TaAg2Cu3 in P4mm by DFT-r2SCAN => lowest zone-centre optic mode frequency (negative when imaginary) 72.00 1/cm
NaIF6 in R-3 by DFT-PBEsol (remark: doubtful) => lowest zone-centre optic mode frequency (negative when imaginary) 58.15 1/cm
BaZnGe in P63/mmc, +2.4% biaxial strain parallel to (0001), zero out-of-plane strain by MACE-MPA-0 (machine-learned potential) => lowest zone-centre optic mode frequency (negative when imaginary) 56.80 1/cm
CaMg2P2O8 in R-3 by DFT-PBEsol => lowest zone-centre optic mode frequency (negative when imaginary) -70.41 1/cm, relative permittivity ε_r (electronic contribution, averaged over directions) 3.018, static refractive index n(0) averaged over directions 1.737, birefringence (n_e − n_o) -0.004
Hf3O in R-3c by PET-MAD-S 1.6 (machine-learned potential) => lowest zone-centre optic mode frequency (negative when imaginary) 85.86 1/cm
Cu2SnSeTe2 in Cmc21 by DFT-r2SCAN (remark: metallic, and in good metals electrons carry most of the heat; the lattice part leaves out scattering by electrons, so may be too high) => lowest zone-centre optic mode frequency (negative when imaginary) 35.04 1/cm, κ_l,avg (300 K) 5.511 W/m-K, Tr(κ_L)/3 at 300 K with zero isotopic mass variance 5.590 W/m-K
W3IrPt2 in P4/mmm by PET-OMat-S (machine-learned potential) => lowest zone-centre optic mode frequency (negative when imaginary) 69.82 1/cm
ordered CuGaSe1.5S0.5 in C2, at a pressure of 1 GPa by DFT-HSE06 => lowest zone-centre optic mode frequency (negative when imaginary) 65.11 1/cm
Hf2SnN in R-3m by HISS => lowest zone-centre optic mode frequency (negative when imaginary) 80.43 1/cm
AgScSe2 in R-3m by DFT-HSE06 => lowest zone-centre optic mode frequency (negative when imaginary) 39.95 1/cm
ordered In0.75Ga0.25As0.75Sb0.25 in Pm, uniaxially strained by -1.5% along [001] by DFT-r2SCAN (remark: doubtful: differences from other cells or methods may come from unequal k-meshes, smearings or other settings) => lowest zone-centre optic mode frequency (negative when imaginary) 35.85 1/cm
InSn in P4/mmm, uniaxially strained by +2% along [100] by SevenNet-0 (machine-learned potential) => lowest zone-centre optic mode frequency (negative when imaginary) 20.18 1/cm
BaAuGe3 in I4mm by DFT-PBEsol => lowest zone-centre optic mode frequency (negative when imaginary) 76.81 1/cm
WPt2 in Immm, +3% biaxial strain parallel to (001), zero out-of-plane strain by PET-OMAD-S (machine-learned potential) => lowest zone-centre optic mode frequency (negative when imaginary) 92.65 1/cm
MgHg2Sn2Se5 in R3m by DFT-PBEsol => lowest zone-centre optic mode frequency (negative when imaginary) 22.42 1/cm
Ba2RuInO6 in Fm-3m by DFT-r2SCAN (remark: not the ground state) => lowest zone-centre optic mode frequency (negative when imaginary) 72.32 1/cm
YCuZnAl2 in I4mm by MACE-MPA-0 (machine-learned potential) => lowest zone-centre optic mode frequency (negative when imaginary) 105.2 1/cm
copper metavanadate in P-1, uniaxially strained by +0.5% along [001] by MACE-MPA-0+D3(BJ) (machine-learned potential) => lowest zone-centre optic mode frequency (negative when imaginary) 100.2 1/cm
calcium tungstate in P2/c, +1.6% biaxial strain parallel to (100), zero out-of-plane strain by DFT-r2SCAN => lowest zone-centre optic mode frequency (negative when imaginary) 66.44 1/cm, relative permittivity ε_r (electronic contribution, averaged over directions) 3.853, static refractive index n(0) averaged over directions 1.963 [experiment: unstrained CaWO4 (I41/a): refractive index = 1.94 (at 420 nm); unstrained CaWO4 (scheelite, I41/a): electronic permittivity = 3.65 (in the basal plane)]
C40 VSi2 in P6222, +1% biaxial strain in the (11-20) plane by DFT-HSE06 => lowest zone-centre optic mode frequency (negative when imaginary) 167.8 1/cm
In4NAs3 in P3m1 by DFT-r2SCAN => lowest zone-centre optic mode frequency (negative when imaginary) 34.23 1/cm
CaAu4P2 in R-3m by DFT-PBEsol => lowest zone-centre optic mode frequency (negative when imaginary) -62.78 1/cm
BaAu2 in P6/mmm by PET-OMat-S (machine-learned potential) => lowest zone-centre optic mode frequency (negative when imaginary) 44.52 1/cm
magnesium aluminate in Cmcm by DFT-r2SCAN => lowest zone-centre optic mode frequency (negative when imaginary) 117.7 1/cm, κ_l,avg (300 K) 15.39 W/m-K, Tr(κ_L)/3 at 300 K with zero isotopic mass variance 15.56 W/m-K [experiment: MgAl2O4 (spinel, Fd-3m): thermal conductivity = 15.1 W/(m K) (ceramic)]